Computed values

* double perovskite Pb2MgTeO6 in Fm-3m: PBE computed minimum vertical gap between the valence and conduction bands 2.32 eV